DFT results

Q: What does HSE06 on r2SCAN geometries give for an In atom (bonded to 5 O; 3.89 Å from the defect) at an O vacancy holding two H (charge +2; as one H on metal and a hydroxyl; the missing O was bonded to 1 In, 1 Ga and 1 Zn; nearest metals Zn at 1.9 Å, In at 2.1 Å, Ga at 2.7 Å, Zn at 3.4 Å and Zn at 3.4 Å) in low-density a-InGaZnO4 model with ρ = 5.53 g·cm⁻³ (remark: such values missed their lab check, which had only other elements; a learned potential made the glass; the sign means little, as η is near 1)?
A: The quadrupole coupling constant C_Q of ¹¹⁵In is 257 MHz.